Calculated properties

With TASK, we obtain for N on O's site near the interface of SiO2 on the polar faces of Al0.25Ga0.75N (1.1 Å into the amorphous SiO2 from interface 1, the metal face, (0001), of Al0.25Ga0.75N against SiO2, at a site bonded to 1 Al + 1 Si) (remark: one site in one model; one charge is only metastable; the same calculation in HSE06 missed its lab check) an ε(+3/+2) − E<sub>VBM</sub>, Al<sub>0.25</sub>Ga<sub>0.75</sub>N of -0.70 eV.
With DD-PBE0 on HSE06 geometries, we obtain for Ga on Al's site next to a vacancy of Al in alpha-Al2O3 [R-3c] (charge -1, spin 1, about C1 symmetry, nucleus: O with 4 Al at 1.86 to 2.01 Å, 2.5 Å from the atom with the most spin) an isotropic part of the ¹⁷O hyperfine tensor of -8.54 MHz, an A<sub>dip</sub>(¹⁷O) (A∥ = A<sub>iso</sub> + 2A_dip) of -7.70 MHz and a net spin within the atom's Voronoi cell of 0.085 electrons.
With r2SCAN+rVV10//rev-vdW-DF2, we obtain for *HCOOH → *CHOH + *O on N(CH<sub>3</sub>)<sub>2</sub>*-precovered Mo(321), 3.6 N(CH<sub>3</sub>)<sub>2</sub>* nm⁻² (cell cross-section 1.11 nm^2) (remark: the same calculation in rev-vdW-DF2 missed its lab check on clean surfaces' barriers; an adsorbed state may be short-lived) an activation energy of the reverse reaction from the separately adsorbed products of 1.49 eV.
Calculations on NH2 adsorbed on GaN(10-10), with one NH2 on each top Ga and one H on each top N (1.01 intact molecules per nm²) with rev-vdW-DF2//r2SCAN+rVV10 (remark: not checked against measurements) yield an energy of adsorption, negative when adsorption is favorable of -0.48 eV.
Calculations on the gas-phase dissociative ionization e⁻ + S(OiPr)2 → S(OiPr)⁺ + OiPr + 2 e⁻ with PBE0-D3(BJ)//ωB97X-D3(BJ) (remark: not checked against measurements) yield a thermochemical threshold at 0 K of 10.99 eV.
With RPBE on r2SCAN geometries, we obtain for Zn impurity in hexagonal ZrB<sub>2</sub> [P6/mmm] (rich limits from the elemental reference phases or the onset of spontaneous vacancy formation, neglecting secondary compound phases) (remark: not checked against measurements; may not be converged with the cell's size; this route is in doubt) an activation energy for interstitial diffusion at equilibrium under Zr-rich conditions, referenced to the most stable site of 9.40 eV and an activation energy for interstitial diffusion at equilibrium under B-rich conditions, referenced to the most stable site of 9.39 eV.
With HSE06 on r2SCAN geometries, we obtain for GaAs:Ca (F-43m, N_Ca = 6.9×10²⁰ cm⁻³, 3.12% of Ga sites) (non-SOC calculation, ordered array of neutral impurities, host at its undoped r2SCAN lattice constants) (remark: not checked against measurements) a cell volume times rms matrix element of the dopant potential between valence states separated by 0.55 Å⁻¹ and lying 0.27 eV from the band edge of 89 eV Å³.
Calculations on interstitial oxygen in amorphous indium zinc oxide (In:Zn = 5:1) (where at net charge 0 the defect is a peroxide dumbbell, its two O ends bound to In at 2.12/2.19 Å and 2.18/2.42 Å respectively) with HISS (remark: a learned potential made the glass; not checked against measurements, and a related check on crystals missed; one site in one model) yield an E<sub>c</sub> − ε(0/2−) of 0.70 eV.
With B3LYP-D4/C-PCM, we obtain for the aqueous cleavage of the Si-O bond of Si(CH<sub>2</sub>CH<sub>2</sub>CF<sub>3</sub>)(CH<sub>3</sub>)<sub>2</sub>-OSiH<sub>3</sub> (a cluster model of a silylated oxide or low-k film) by water (helped by H<sub>3</sub>PO<sub>4</sub>) (3 additional explicit water molecules, 1 M etchant, direct pathway without adduct formation) (remark: this method missed its lab check) a Gibbs energy change at 25 °C on going from the structure at the foot of the ωB97M-V barrier to the one at its top of 108.8 kJ/mol.
Calculations on an H atom (neighbours Zn at 1.61 Å (which has 3 O), Zn at 1.67 Å (3 O); nearest O at 2.67 and 2.82 Å) at an O vacancy holding two H (charge 0; as two H on metals; the missing O was bonded to 2 Ga and 1 Zn; nearest metals Ga at 1.7 Å, Ga at 2.9 Å, Ga at 3.1 Å, Zn at 3.6 Å and Ga at 3.7 Å) in gallium zinc oxide (amorphous, 1 Ga per 1 Zn) with LAK on r2SCAN geometries (remark: such values missed their lab check, which had only other elements; a learned potential made the glass; includes a lasting rearrangement of the glass; the sign means little, as η is near 1) yield a ²H quadrupole coupling C_Q (eQV_zz/h) of -0.050 MHz and an EFG asymmetry parameter η of 0.97.
Calculations on Mo diffusion by exchange with a vacancy in hexagonal NbB<sub>2</sub> [P6/mmm] (on the Nb sublattice, in a pair with one Nb vacancy) with RPBE on r2SCAN geometries (remark: not checked against measurements) yield a solute–vacancy binding energy (positive = attractive) of 0.06 eV.
With optB88-vdW on rev-vdW-DF2 geometries, we obtain for an ordered monolayer of the phosphonic acid C18H39O3P (R-PO(OH)2 → RPO3H* + H*, R = octadecyl, H* on a surface anion) on bare tetragonal SrTiO3(001), SrO-ended (packing density 2.2 molecules/nm², 2 per supercell) (remark: not checked against measurements; protons moved, so the layer isn't quite the equation's product; includes a rearrangement of the surface) an energy change per molecule on reaction of the gas with the uncoated surface (negative if energy is released) of -5.39 eV.
With r2SCAN+rVV10, we obtain for a single Co adatom on β-Si3N4(0001) with 6.0 Si-H and 6.0 NH per nm² (including any reaction with the surface) (remark: this method missed its lab check; it reacts with the surface, and a lower structure may well be missing) an E<sub>b</sub> = E<sub>slab</sub> + E<sub>atom</sub> − E<sub>slab</sub>+atom of 1.78 eV.
Calculations on an H atom (of a hydroxyl; nearest O at 0.979 and 1.93 Å; its O has In at 2.17 Å (which has 6 O), Ga at 2.28 Å (6 O), In at 2.35 Å (5 O)) at interstitial H (charge -1; as a hydroxyl; nearest metals In at 2.5 Å, In at 2.7 Å, In at 2.8 Å, Ga at 2.8 Å and Ga at 2.9 Å) in amorphous In-Ga-Zn oxide (In:Ga:Zn = 10:1:1) with LAK on r2SCAN geometries (remark: such values missed their lab check, which had only other elements; a learned potential made the glass; it may ionize in a larger cell; metals trap two of the electrons, and in HSE06 such forms are almost never as stable as charge +1) yield a ²H quadrupole coupling C_Q (eQV_zz/h) of 0.253 MHz and an EFG asymmetry parameter η of 0.04.
With PBE0-D3(BJ)/SMD//B3LYP-D4, we obtain for the reaction in water in which H<sub>2</sub>SO<sub>5</sub> oxidizes the Si–H bond of Si(SiH<sub>3</sub>)F<sub>2</sub>–H (a molecular model of silicon) (nonconcerted oxidation, 3 additional explicit H₂O, 1 M preformed etchant complex) (remark: this method missed its lab check) a Δ‡G at 25 °C (greatest increase from the reactants or any preceding local minimum) of 80.9 kJ/mol and a log10 of the Eyring rate constant per bond (s⁻¹) at 25 °C and 1 M preassociated etchant of -1.4.
Calculations on Y at the Sn position in rutile SnO<sub>2</sub> (charge +1, spin 1, about C2v symmetry, nucleus: Sn with 6 O at 2.04 to 2.09 Å, 3.66 Å from the atom with the most spin, mean of 4 alike) with HSE06 (remark: the isotropic part lacks core polarization) yield an isotropic ¹¹⁹Sn hyperfine coupling constant A<sub>iso</sub> of 9.42 MHz and an anisotropic ¹¹⁹Sn hyperfine coupling constant b (A∥ = a + 2b) of -0.58 MHz.
With r2SCAN + harmonic transition-state theory, we obtain for a Si dangling bond (backed by three Si, a centre of the Pb family) near the interface of Si<sub>0.75</sub>Ge<sub>0.25</sub>(110)/SiO<sub>2</sub> interface with Si<sub>0.75</sub>Ge<sub>0.25</sub> pseudomorphically strained to Si (0.9 Å into the Si0.75Ge0.25 from interface 1, total charge 0, reaction: Si-H → bare Si + H on a nearby anion) (remark: one path at one site in one model; only H's modes are counted, with one too many at the saddle; no tunnelling; the same calculation in HSE06 missed its lab check) a H/D KIE for the forward step at 125 °C of 1.2 and a H/D KIE for the forward step at 400 °C of 1.1.
With r2SCAN, we obtain for an O atom (of a hydroxyl; neighbours In at 2.25 Å (which has 3 O), In at 2.27 Å (6 O), In at 2.34 Å (6 O); H at 0.986 Å; 0.99 Å from the defect) at interstitial H (charge -1; as a hydroxyl; nearest metals In at 2.3 Å, Zn at 2.5 Å, In at 2.5 Å, In at 2.7 Å and Zn at 3.0 Å) in amorphous InGaZnO_x (In/Ga/Zn molar ratio 5/1/3) (remark: such values missed their lab check; a learned potential made the glass; metals trap two of the electrons, and in HSE06 such forms are almost never as stable as charge +1; includes a lasting rearrangement of the glass) an electric quadrupole coupling constant C_Q of the O-17 nucleus of -4.10 MHz and an EFG asymmetry parameter η of 0.13.
With transition-state theory on rev-vdW-DF2//r2SCAN+rVV10, we obtain for the etch step *Al + *OH + HF(g) + H2O(g) → *Al-F + H2O(g) + H2O(g) (HF turning OH into H2O, with H2O as the proton's relay) on AlN(10-10) facet whose top Al atoms each carry one OH and whose top N atoms each carry one H (supercell cross-section 0.93 nm²) (remark: not checked against measurements; the products lie above the transition state; the surface is metastable, as it has a lower form) a log10 of the forward rate constant (s⁻¹) at 25 °C, starting from the adsorbed reactant of 7.6, a log10 of the forward rate constant (s⁻¹) at 250 °C, starting from the adsorbed reactant of 9.6 and a log10 of the forward rate constant (s⁻¹) at 600 °C, starting from the adsorbed reactant of 10.7.
Calculations on the gas-phase reaction of Ir(C<sub>2</sub>H<sub>4</sub>)(acac) with SiH<sub>2</sub>Cl<sub>2</sub> to give IrH(SiHCl<sub>2</sub>)(C<sub>2</sub>H<sub>4</sub>)(acac) (acac: acetylacetonate) with PW6B95-D3(BJ)//ωB97X-D3(BJ) (remark: the same calculation in ωB97M-V missed its lab check on transition metals' reaction enthalpies) yield a ΔH<sub>rxn</sub> at 298 K of -259.2 kJ/mol.
Calculations on F trapped at a vacancy of Ti in Ti2AlC [P63/mmc] (F next to 3 Ti, one Al atom moved from its own site to a site of Ti) with RPBE on rescaled r2SCAN geometries (remark: not checked against measurements; the lone vacancy reconstructs, with one Al atom moved from its own site to a site of Ti) yield an E<sub>b</sub> of interstitial F to the vacancy (no ZPE, E<sub>b</sub> > 0 for attraction) of 1.77 eV and a vacancy trap binding energy for the fluorine interstitial (attraction positive, r2SCAN ZPVE included) of 1.76 eV.
With r2SCAN, we obtain for the Sn-H pair (Sn<sub>In</sub>–H<sub>i</sub>) in zinc blende InP (charge 0, C3v symmetry, local vibrational mode: the highest of 4, mainly a stretch of P-H) a fraction of the mode's kinetic energy localized on the defect's H atom of 0.97, a fraction of the mode's kinetic energy on a P atom 1.44 Å from the defect's H atom of 0.03 and a tilt of the defect H atom's oscillation direction away from ⟨111⟩ of 0 degrees.
Calculations on thermal atomic layer deposition of W on W(110) using WF<sub>6</sub>, HI and H<sub>2</sub>, pulsed in that order (doses: 10 Pa for 2 s then 100 Pa for 10 s then 100 Pa for 10 s, with 5 s purges) with a mean-field microkinetic model on rev-vdW-DF2 (worse than guessing on published processes) (remark: this model missed its lab check; no growth of W; that may be false, as this functional puts deposition too far uphill) yield a net growth per cycle of tungsten at a deposition temperature of 100 °C of 0.00 atoms/nm² and a net growth per cycle of tungsten at a deposition temperature of 200 °C of 0.060 atoms/nm².
With rev-vdW-DF2, we obtain for an ordered monolayer of the thiol C11H25NS (R-SH → RS* + H*, R = 11-aminoundecyl, H* on a surface anion) on bare rutile TiO<sub>2</sub>(110) (packing density 2.61 molecules/nm², 1 per supercell) (remark: not checked against measurements; sensitive to the slab's thickness) an energy change per molecule on reaction of the gas with the uncoated surface (negative if energy is released) of -1.80 eV and an energy change per unit area on reaction of the gas with the uncoated surface (negative if energy is released) of -4.7 eV/nm².
With HSE06 ΔSCF on r2SCAN+rVV10 geometries, we obtain for a surface Hf atom (bonded to 6 O, and to O of the adsorbate; 1.4 Å below the adsorbate-free surface's top heavy atom; one of 3 alike) beside intact adsorbed dicobalt hexacarbonyl tert-butylacetylene on bare monoclinic-phase HfO<sub>2</sub> (-111) substrate (0.76 nm⁻² coverage) (remark: its lab check passed, but had no case like this; its calibration, in a metal, may not carry over; at best metastable, as a reacted form is lower; less sure, as electrons probably drifted into a level that the hole pulls down; less sure for a transition metal in a compound) a BE(Hf 4f7/2) relative to E<sub>vac</sub> of the surface prior to adsorption (single-line experimental calibration) of 21.67 eV.
With PBEsol on r2SCAN geometries, we obtain for an extra La atom in amorphous Ni50Ta50 (relaxed from the largest voids, mean over sites) (remark: not checked against measurements; a learned potential made the glass) a solution energy relative to bulk La of 2.49 eV and a saddle-point solution energy of the lowest-barrier hop vs. bulk La of 4.27 eV.
Calculations on Ta<sub>2</sub>O<sub>5</sub> etching in water (cluster TaO(OH)<sub>2</sub>-OTaO(OH)<sub>2</sub>, Ta-O bond broken by 2 HF) (3 more waters included explicitly, 1 mol dm⁻³ etchant with its components already associated, metal first takes up the new ligand) with ωB97M-V/SMD//B3LYP-D4 (remark: this method missed its lab check; rough, as its top isn't a saddle; the metal has fewer neighbors than in many solids, so may react far more easily than its film; the metal may hold too few waters; ωB97M-V's barriers on metals are below measured ones; forms with a further bridge, which can be much lower, were left out) yield a ΔG‡ component at 25 °C from the electronic energy in vacuum of 124.5 kJ/mol, an implicit solvation contribution to the free energy barrier at 25 °C of -55.0 kJ/mol, a contribution of the zero-point energy change to the free energy of activation at 25 °C of 1.2 kJ/mol, a ΔH<sub>therm</sub> contribution to ΔG‡(25 °C) of -1.2 kJ/mol and an activation entropy term −TΔS‡ at 25 °C of 0.4 kJ/mol.
Calculations on V impurity in tetragonal Nb<sub>4</sub>N<sub>3</sub> [I4/mmm] (rich limits from the elemental reference phases or the onset of spontaneous vacancy formation, neglecting secondary compound phases) with optB86b-vdW on r2SCAN geometries (remark: the same calculation in r2SCAN missed its lab check) yield an activation energy for Nb-vacancy-mediated diffusion at equilibrium under Nb-rich conditions, referenced to the most stable site of 5.17 eV and a Q (V_Nb mechanism, equilibrium, N-rich, from the most stable site) of 3.16 eV.
With PBEsol, we obtain for polar orthorhombic (Pca21) Hf<sub>0.5</sub>Zr<sub>0.5</sub>O<sub>2</sub> with La on 12.5% of the cation sites and Mo on 6.25% of the cation sites (zero stress, one Hf<sub>13</sub>Zr<sub>13</sub>La<sub>4</sub>Mo<sub>2</sub>O<sub>64</sub> SQS supercell, coherent switching path through the t-phase) (remark: not checked against measurements; probably an upper bound) a ferroelectric switching energy barrier of 11.4 meV per formula unit.
Calculations on the gas-phase dissociative electron attachment e⁻ + TiCl3(dmae) → TiCl3 + dmae⁻ (dmae: 2-dimethylaminoethoxo) with r2SCAN-D4//ωB97X-D3(BJ) (remark: not checked against measurements) yield a thermochemical threshold at 0 K of 2.83 eV.
Calculations on hydrogen-doped GeO<sub>2</sub> in the rutile (P42/mnm) structure (H on 1.04% of O sites, 7.5×10²⁰ H atoms per cm³) (non-SOC calculation, ordered array of neutral impurities, host at its undoped r2SCAN lattice constants) with LAK on r2SCAN geometries (remark: not checked against measurements) yield a rigid-band E<sub>F</sub> − E<sub>CBM</sub> of the pure host at equal electron concentration of 0.874 eV and a Fermi-level DOS of the undoped crystal in the rigid-band approximation (RBA) at the same electron density n of 1.6e+21 per eV per cm³.
With r2SCAN, we obtain for an In atom (bonded to 5 O; to 6 O without the defect; 3.80 Å from the defect) at interstitial H (charge -1; as a hydroxyl; nearest metals Zn at 2.5 Å, In at 2.6 Å, In at 2.6 Å, Zn at 2.7 Å and In at 2.9 Å) in amorphous In-Zn oxide (In:Zn = 2:1) (remark: not checked against measurements; a learned potential made the glass; it may ionize in a larger cell; metals trap two of the electrons, and in HSE06 such forms are almost never as stable as charge +1; includes a lasting rearrangement of the glass; without the cell's charged background, about 0.2 eV higher per unit of positive charge; with the core hole its sign may differ) an In 1s binding energy shift without final-state effects, relative to the In average in the defect-free film of 0.20 eV and a defect-induced initial-state shift in the In 1s binding energy of the same atom of 0.29 eV.